DFT results

Formula; Space group; System; Method; Remark; Result
monoclinic hafnium dioxide; -; Nb at the Hf position paired with an O interstitial (Nb_Hf–O_i), charge -2, spin 1/2, about C1 symmetry, nucleus: O with 2 Hf at 2.07 to 2.16 Å, 1 Nb at 2.08 Å and 2 O at 2.31 to 2.37 Å, part of the defect, 2.08 Å from the atom with the most spin; PBEsol on HSE06 geometries; -; "¹⁷O isotropic hyperfine coupling constant -1.19 MHz; ¹⁷O dipolar hyperfine coupling T (A∥ = a_iso + 2T) -5.07 MHz; ¹⁷O quadrupolar coupling constant CQ 1.91 MHz; spin density integrated over the atom's Voronoi cell 0.035 electrons"
cassiterite (tin(IV) oxide); -; Ru at the Sn position (RuSn), charge +1, spin 3/2, about D2h symmetry, nucleus: O with 1 Ru at 1.95 Å and 2 Sn at 2.11 to 2.13 Å, 1.95 Å from the atom with the most spin, mean of 4 alike; r²SCAN on HSE06 geometries; in a test radical the isotropic part was over 25% off the all-electron value; "¹⁷O isotropic hyperfine coupling constant -6.44 MHz; ¹⁷O dipolar hyperfine coupling T (A∥ = a_iso + 2T) -5.15 MHz"
alpha-quartz silicon(IV) oxide; -; Hf at the Si position paired with Mg at the Si position (HfSi–MgSi), charge -1, spin 1/2, about C1 symmetry, nucleus: O with 1 Si at 1.58 Å and 1 Mg at 1.88 Å, 2.41 Å from the atom with the most spin; PBEsol on HSE06 geometries; HSE06, which gave the structure, may spread the hole too far; "¹⁷O isotropic hyperfine coupling constant -32.9 MHz; ¹⁷O dipolar hyperfine coupling T (A∥ = a_iso + 2T) -41.4 MHz; ¹⁷O quadrupolar coupling constant CQ 3.23 MHz; spin density integrated over the atom's Voronoi cell 0.265 electrons"
ordered Hf0.5Zr0.5O2; Pc; Al at the Hf position paired with Al at the Zr position (AlHf–AlZr), polar orthorhombic phase, Hf and Zr in alternate (001) planes, charge -1, spin 1/2, about C1 symmetry, nucleus: O with 2 Zr at 2.00 to 2.10 Å and 1 Hf at 2.03 Å, 2.83 Å from the atom with the most spin; PBEsol on HSE06 geometries; this charge is never the stable one; "¹⁷O isotropic hyperfine coupling constant -1.59 MHz; ¹⁷O dipolar hyperfine coupling T (A∥ = a_iso + 2T) -3.54 MHz; spin density integrated over the atom's Voronoi cell 0.021 electrons"